First-principles data

Calculations on triclinic Ca4TiN4 in P-1, triclinic with PBEsol+DMFT yield a largest lasting moment of a d shell in the paramagnet of 0.044 μB and a largest instantaneous moment of a d shell of 1.397 μB.
Calculations on paramontroseite VO2 (-1.6% biaxial strain in the (010) plane) with PBEsol+DMFT yield a largest lasting moment of a d shell in the paramagnet of 0.699 μB, a largest instantaneous moment of a d shell of 1.586 μB and a mass enhancement of the quasiparticles of 2.113.
Calculations on Ca2Ni3As in R-3m (+3.6% shear strain between [0001] and [11-20]) with PBEsol+DMFT yield a largest lasting moment of a d shell in the paramagnet of 0.076 μB, a largest instantaneous moment of a d shell of 0.940 μB and a mass enhancement of the quasiparticles of 1.261.
Calculations on monoclinic V4Mn5O12 in C2/c, monoclinic with PBEsol+DMFT yield a largest lasting moment of a d shell in the paramagnet of 4.806 μB and a largest instantaneous moment of a d shell of 4.826 μB.